When the etch step (*O)3SiH + HCl(g) → (*O)2SiHCl + *OH (HCl breaking the Si-O back bond) on α-cristobalite SiO2(101) with 4.9 Si-H per nm² (1.63 nm² cell) is calculated with r2SCAN+rVV10, the zero-point correction to the activation barrier (from the adsorbed state) is 0.06 eV, the zero-point correction to the transition-state energy (relative to the separated reactants) is 0.10 eV, the zero-point correction to the adsorption energy before reaction is 0.04 eV and the zero-point correction to the reaction energy (from the separated reactants to the product) is 0.13 eV. We ran r2SCAN+rVV10 on the etch step H2O2(g) → H2O (near the surface, with no covalent bond to it) + O (on its neighbour Si and the site's own Si), with the surface's Si-Si (the named bond) parted (the first reaction of H2O2 near the Si-Si back bond of (*Si)3SiF) on mono-H-terminated Si(111), one H per top-layer Si (1.15 nm² cell) and found that its zero-point correction to the activation barrier (from the adsorbed state) is -0.05 eV, its zero-point correction to the transition-state energy (relative to the separated reactants) is 0.00 eV, its zero-point correction to the adsorption energy before reaction is 0.05 eV and its zero-point correction to the reaction energy (from the separated reactants to the product) is 0.04 eV.